DFT results

Calculations on gaseous C6H5F (name: fluorobenzene) with ωB97M-V without VV10//ωB97X-D3(BJ) yield a dipole moment of 1.54 D and a mean static electronic polarizability of 10.2 Å³.
With PBE0-D3(BJ), we obtain for gaseous TaHCl4 a dipole moment of 0.45 D, a HOMO energy of -8.66 eV, a theoretical HOMO-LUMO gap of 5.42 eV, a zero-point energy of 33.9 kJ/mol, a standard entropy at 298 K of 381 J/(mol K) and a harmonic wavenumber of the strongest infrared band of 383 cm-1.
Calculations on gaseous Hf(OSiH2OSiH2Cl)Cp2Cl with ωB97X-D3(BJ) yield a dipole moment of 2.82 D.
With scalar-relativistic r2SCAN, we obtain for the Si–I pair (neutral atoms, isolated) (sign convention: + for a positive I end, state: lowest found) a dipole moment (0.6 Å apart) of 2.34 D, a dipole moment (0.7 Å apart) of 2.59 D, a dipole moment (0.8 Å apart) of 3.62 D, a dipole moment (0.9 Å apart) of 3.79 D, a dipole moment (1 Å apart) of 3.58 D and a dipole moment (1.1 Å apart) of 3.27 D.
With scalar-relativistic r2SCAN, we obtain for the Na–Sn pair (neutral atoms, isolated) (sign convention: + for a positive Sn end, state: lowest found) (remark: the basis may hold a barely bound electron too tightly) a dipole moment (0.2 Å apart) of -1.36 D.
With PBE0-D3(BJ), we obtain for gaseous Zr(NMe2)4(py) (py: pyridine) a dipole moment of 5.02 D, a HOMO energy of -5.05 eV, a theoretical HOMO-LUMO gap of 3.57 eV, a zero-point energy of 1089.1 kJ/mol, a standard entropy at 298 K of 726 J/(mol K) and a harmonic wavenumber of the strongest infrared band of 2945 cm-1.
With ωB97M-V without VV10//ωB97X-D3(BJ), we obtain for gaseous Mo(SiH3)F5 (name: pentafluoro(silyl)molybdenum) a dipole moment of 2.70 D.
With scalar-relativistic r2SCAN, we obtain for the Se–Y pair (neutral atoms, isolated) (sign convention: + for a positive Y end, state: lowest found) a dipole moment (0.3 Å apart) of -1.76 D, a dipole moment (0.35 Å apart) of -2.51 D, a dipole moment (0.4 Å apart) of 1.21 D, a dipole moment (0.45 Å apart) of 0.93 D, a dipole moment (0.5 Å apart) of 0.33 D and a dipole moment (0.6 Å apart) of 2.27 D.
Calculations on gaseous Ca(allyl)2 with PBE0-D3(BJ) yield a dipole moment of 0.81 D, a HOMO energy of -5.41 eV, a theoretical HOMO-LUMO gap of 4.42 eV, a zero-point energy of 357.4 kJ/mol, a standard entropy at 298 K of 394 J/(mol K) and a harmonic wavenumber of the strongest infrared band of 1581 cm-1.
With scalar-relativistic r2SCAN, we obtain for the Mg–Sr pair (neutral atoms, isolated) (sign convention: + for a positive Sr end, state: lowest found) a dipole moment (3 Å apart) of -0.47 D, a dipole moment (3.25 Å apart) of -0.30 D, a dipole moment (3.5 Å apart) of -0.06 D and a dipole moment (3.75 Å apart) of 0.11 D.
Calculations on gaseous HfCpH2 (name: (cyclopentadienyl)dihydridohafnium) with ωB97M-V without VV10//ωB97X-D3(BJ) yield a dipole moment of 2.40 D.
Calculations on gaseous TaEtCl (name: chloro(ethyl)tantalum) with ωB97M-V without VV10//ωB97X-D3(BJ) (remark: a ground state's spin is unsure) yield a dipole moment of 3.21 D.